First-principles data

At the r2SCAN level, CdBa₂ (space group I4/mmm) (wavelength: 633, thickness: 10) shows a lowest plasma energy ħω_p over all polarisations of 3.09 eV, a principal plasma energy ratio ħω_p,mid/ħω_p,max of 1, a reflectivity at 633 nm of 60 %, a plasmonic FOM (−Re ε/Im ε) at 633 nm of 0.83, a lightness L* of 77 and a colour coordinate a* of 4.